Calculated properties

Crystal  Case  Functional  Remark  Result
α-cristobalite SiO2(101) with single silanols (one OH per surface Si) at 4.9 per nm²  reaction O-Sb(NMe2)2* + H2O + H2O → O-Sb(NMe2)(OH)* + HNMe2 + H2O (co-reactant's ligand exchange; following O-H* + Sb(NMe2)3 → O-Sb(NMe2)2* + HNMe2; the grafted Sb is bonded to one O of the surface), 1.63 nm² cell  transition-state theory on ωB97M-V//r2SCAN+rVV10 with a CCSD(T) cluster correction  r2SCAN+rVV10 missed its lab check on barriers; the products lie above the transition state  log10 of the rate constant in s⁻¹ from the adsorbed state at 100 °C 5.0; log10 of the rate constant in s⁻¹ from the adsorbed state at 200 °C 6.3; log10 of the rate constant in s⁻¹ from the adsorbed state at 300 °C 7.2; log10 of the rate constant in s⁻¹ from the adsorbed state at 400 °C 7.9
hydroxylated m-ZrO2(001) (7.5 bridging OH nm⁻²)  reaction O-H* + WF6 → O-WF5* + HF (first ligand exchange), 1.07 nm² cell  transition-state theory on r2SCAN+rVV10  this method missed its lab check on barriers  log10 of the rate constant (s⁻¹) for reaction from the adsorbed state at 100 °C 1.3; log10 of the rate constant (s⁻¹) for reaction from the adsorbed state at 200 °C 3.6; log10 of the rate constant (s⁻¹) for reaction from the adsorbed state at 300 °C 5.1; log10 of the rate constant (s⁻¹) for reaction from the adsorbed state at 400 °C 6.2
β-Si3N4(0001) with surface group densities of 6.0 nm⁻² for OH and 6.0 nm⁻² for NH  etch step (*N)2(*NH)SiF + HF(g) + HF(g) → (*N)(*NH)SiF2 + *NH + HF(g) (HF breaking the Si-N back bond (to *N), with a second HF as the proton's relay), 1.50 nm² cell  transition-state theory on rev-vdW-DF2//r2SCAN+rVV10  r2SCAN+rVV10 missed its lab check on barriers; the surface is metastable, as it has a lower form  log10 of the rate constant in s⁻¹ for reaction from the adsorbed state at 25 °C -7.5; log10 of the rate constant in s⁻¹ for reaction from the adsorbed state at 250 °C 0.7; log10 of the rate constant in s⁻¹ for reaction from the adsorbed state at 600 °C 5.1
hydroxylated α-Al2O3(0001), with 15.3 bridging OH per nm²  reaction Ni(CO)4 → Ni(CO)3* + CO (neutral ligand's displacement), 1.37 nm² cell  transition-state theory on HSE06-D3(BJ)//r2SCAN+rVV10  not checked against measurements  log10 of the rate constant in s⁻¹ from the adsorbed state at 300 °C 6.0; log10 of the rate constant in s⁻¹ from the adsorbed state at 400 °C 7.2